Calculated properties

orthorhombic ordered Ge0.5Si0.5O2 in #65, (0 1 0) facet, 9.2 Å film / LDA / ionization energy 7.8 eV
SbBr3 in C2/m, sheet, 1 layer / vdW-DF / ionization energy 7.1 eV